Simulation summary

crystal & case & method & remark & change in adsorption energy from the clean surface (positive if weaker) [eV] \\
\hline
H2 adsorbed on Rh(211) precovered with 2.2 (MeCp) per nm² & 1.78 nm² cell & rev-vdW-DF2 & this method missed its lab check on clean surfaces; an adsorbed state may be short-lived; it may split as it lands; the clean surface's cell may differ in width & 0.17 \\
Ir(CH₂CHCH₂)₃ on CO/Ir(111) at a precoverage of 5.6 CO/nm² & supercell area of 1.61 nm² & rev-vdW-DF2 & this method missed its lab check on clean surfaces; it binds differently on the clean surface & 0.11 \\
MoH2(EtCp)2 adsorbed on Mo(110) precovered with 9.1 O per nm² & supercell area of 1.75 nm² & optB88-vdW//rev-vdW-DF2 & the same calculation in rev-vdW-DF2 missed its lab check on clean surfaces; an adsorbate's ring lies on the surface, and has nearly left its metal; it may split as it lands & 1.21 \\
Cu(hfac)(cod) adsorbed on Al-terminated θ-CuAl2(001) precovered with 3.8 C2H5 per nm² & 1.83 nm² cell, cod: 1,5-cyclooctadiene, hfac: hexafluoroacetylacetonate & RPBE//rev-vdW-DF2 & the same calculation in rev-vdW-DF2 missed its lab check on clean surfaces; the layer rearranges into a higher form than its reference, and a lower one may exist; an adsorbed state may be short-lived; it may split as it lands; a bond is so stretched that an adsorbate may be little more than its pieces; the clean surface was searched harder than the layer; it binds differently on the clean surface & 2.05 \\
HI adsorbed on Ru(0001) precovered with 1.9 (EtCp) per nm² & 1.59 nm² cell & RPBE//rev-vdW-DF2 & the same calculation in rev-vdW-DF2 missed its lab check on clean surfaces; an adsorbed state may be short-lived; the clean surface's cell may differ in width & 0.32 \\
SiH₃SiH₂SiH₂ adsorbate on the Si termination of CoSi₂(111) with an existing PF₃ adlayer (1.8 PF₃ nm⁻²) & supercell area of 1.12 nm² & r²SCAN+rVV10//rev-vdW-DF2 & the same calculation in rev-vdW-DF2 missed its lab check on clean surfaces; a pose with a barely broken bond is lower; an adsorbed state may be short-lived & -0.06 \\
SiCl₄ adsorbed on Si-terminated Mo₃Si(110) precovered with 4.4 Cl per nm² & supercell area of 1.35 nm² & RPBE//rev-vdW-DF2 & the same calculation in rev-vdW-DF2 missed its lab check on clean surfaces; it binds differently on the clean surface & 0.21 \\
Al(CH₃)₂Cl adsorbed on a RuAl(100) slab, Al-terminated and precovered with 2.5 EtCp per nm² & supercell area of 1.61 nm² & optB88-vdW//rev-vdW-DF2 & the same calculation in rev-vdW-DF2 missed its lab check on clean surfaces; the search may have missed a lower arrangement of the layer; the clean surface's cell may differ in width & 0.89 \\
SiF on Si-terminated tetragonal WSi₂(112) with 4.8 preadsorbed Cl atoms per nm² & supercell area of 1.24 nm² & r²SCAN+rVV10//rev-vdW-DF2 & the same calculation in rev-vdW-DF2 missed its lab check on clean surfaces; the surface itself rearranges & -0.22 \\